With DFT-LDA, we obtain for tetragonal NiTa in #129 an E_form of -0.25 eV atom⁻¹.
Calculations on trigonal W₂CuCS₂ in #156 with PET-OMAD-S (machine-learned potential) yield an E_form of -0.23 eV atom⁻¹.
With mBEEF, we obtain for Zr3S2SeTe3 in R3 (remark: doubtful: it includes the strain energy of another functional's geometry) an E_form of -1.29 eV atom⁻¹.
Calculations on hexagonal HfZr₂RuN₄ in #187 with DFT-LDA (remark: doubtful: it includes the strain energy of another functional's geometry) yield an E_form of -1.58 eV atom⁻¹.
With r2SCAN meta-GGA, we obtain for orthorhombic CdSiPAs in #24 an E_form of -0.24 eV atom⁻¹.
Calculations on KNaCdSnS4 in I-4 with HSE06 hybrid DFT yield an E_form of -0.94 eV atom⁻¹.
With MACE-MPA-0+D3(BJ) (machine-learned potential), we obtain for monoclinic ScSb₃Se₄TeS in #6 an E_form of -0.60 eV atom⁻¹.
Calculations on CdIr2Sn2 in P-3m1 with HSE06 hybrid DFT yield an E_form of -0.22 eV atom⁻¹.
Calculations on CsNa2SbSe3S in Cm with r2SCAN meta-GGA yield an E_form of -0.97 eV atom⁻¹.
With HSE06 hybrid DFT, we obtain for orthorhombic LaYMn₂Ru₂P₄ in #21 an E_form of -0.75 eV atom⁻¹.
With PET-OMat-S (machine-learned potential), we obtain for orthorhombic VRuNiAu in #47 an E_form of -0.04 eV atom⁻¹.
Calculations on cubic GeC₂N₄ in #224 with HSE06 hybrid DFT (remark: doubtful: two programs disagree under PBEsol) yield an E_form of 0.28 eV atom⁻¹.
Calculations on CrW2Ni9 in P-3m1 with OFR2 (remark: doubtful: it includes the strain energy of another functional's geometry) yield an E_form of 0.03 eV atom⁻¹.
Calculations on tetragonal BaCo₂Si₂ in #139 with TM yield an E_form of -0.48 eV atom⁻¹.
With vdW-DF-cx, we obtain for orthorhombic SnGe₈Pb₃ in #25 (remark: doubtful: it includes the strain energy of another functional's geometry) an E_form of 0.19 eV atom⁻¹.
Calculations on orthorhombic CaMg₂Te₃ in #71 with HSE06 hybrid DFT yield an E_form of -1.23 eV atom⁻¹.
With MACE-MPA-0 (machine-learned potential), we obtain for Ca2SeH2 in I4/mmm an E_form of -1.16 eV atom⁻¹.
Calculations on Fe2P2O7 in C2/m with SCAN (remark: doubtful: it includes the strain energy of another functional's geometry) yield an E_form of -2.11 eV atom⁻¹.
With rSCAN, we obtain for tetragonal NaMgTlF₄ in #107 (remark: doubtful: it includes the strain energy of another functional's geometry) an E_form of -2.98 eV atom⁻¹.
Calculations on rhombohedral In₃Al₄P₄As₃ in #160 with HSE06 hybrid DFT yield an E_form of -0.50 eV atom⁻¹.
With PET-MAD-S 1.6 (machine-learned potential), we obtain for trigonal KLaPbF₆ in #143 an E_form of -3.57 eV atom⁻¹.
Calculations on orthorhombic Ti₈PbGe₃ in #44 with vdW-DF3-opt2 (remark: doubtful: it includes the strain energy of another functional's geometry) yield an E_form of -0.44 eV atom⁻¹.
With MACE-MPA-0 (machine-learned potential), we obtain for monoclinic Pt₂Si₂S₅O in #8 (remark: doubtful: it includes the strain energy of another functional's geometry) an E_form of -0.74 eV atom⁻¹.
Calculations on orthorhombic HfTi₂AlC₄ in #47 with LAK yield an E_form of -0.52 eV atom⁻¹.
Calculations on monoclinic ordered ScBr₂I₀.₅Cl₀.₅ in #8 with vdW-DF2 yield an E_form of -2.03 eV atom⁻¹.
With HSE06 hybrid DFT, we obtain for trigonal ScLa in #164 an E_form of 0.07 eV atom⁻¹.
Calculations on monoclinic MgGaInSe₂Te₂ in #5 with GGA-PBEsol yield an E_form of -0.57 eV atom⁻¹.
Calculations on trigonal PbB₂S₃F₂ in #157 with r2SCAN+rVV10 yield an E_form of -1.42 eV atom⁻¹.
With DFT-LDA, we obtain for cubic Ba₂GaSbO₆ in #225 an E_form of -2.55 eV atom⁻¹.
With RPA@PBEsol, we obtain for L12 Ni₃Pd (remark: doubtful: it includes the strain energy of another functional's geometry) an E_form of -0.01 eV atom⁻¹.
With DFT-LDA, we obtain for orthorhombic ordered BaMgSe₀.₅S₁.₅ in #25 an E_form of -1.85 eV atom⁻¹.
Calculations on cubic ZrAuIn in #216 with GGA-PBEsol yield an E_form of -0.53 eV atom⁻¹.